compound	symmetry	theory	average atomic basin volume of carbon from Bader analysis [Å³]	average atomic basin volume of hydrogen from Bader analysis [Å³]	average atomic basin volume of oxygen from Bader analysis [Å³]	average atomic basin volume of nitrogen from Bader analysis [Å³]
C16H15N3O6	P1	r2SCAN+rVV10	8.6	4.9	15.9	10.3